{"compound": "Ca2MnTeO6", "space_group": "Fm-3m", "method": "r2SCAN", "remark": "not the ground state", "calculated band gap [eV]": 0.4}
{"compound": "ordered CsO4I0.5Br0.5", "space_group": "I-4m2", "system": "+1.5% isotropic strain within the (001) plane", "method": "DD-RSH-CAM", "calculated band gap [eV]": 8.2}
{"compound": "strontium tantalum oxide (Sr4Ta2O9)", "space_group": "P63/m", "experimental value": "Sr4Ta2O9 (cubic): band gap 4.81 eV (powder)", "method": "HSE06", "calculated band gap [eV]": 6.0}
{"compound": "Sn2HfGeO8", "space_group": "Cmm2", "method": "HSE06", "calculated band gap [eV]": 3.7}